Simulation summary

We ran a mean-field microkinetic model on optB88-vdW//rev-vdW-DF2 (worse than guessing on published processes) on thermal ALD of TiSi2 on Si-terminated C54-TiSi2(111) from Ti(N(CH3)2)3Cp, then SiH4 (doses: 10 Pa for 2 s then 100 Pa for 10 s, with 5 s purges) (remark: this model missed its lab check; the model has no sink for the precursor's carbon, so any that stays limits growth; saturation is unsure, as dense layers rebuild the surface; no growth of TiSi2, with solid SiC favoured; that may be false, as this functional puts deposition too far uphill; not yet steady) and found that its net number of Si atoms deposited per unit area per cycle at 400 °C is 0.00 atoms/nm² and its net number of Ti atoms deposited per unit area per cycle at 400 °C is 0.00 atoms/nm².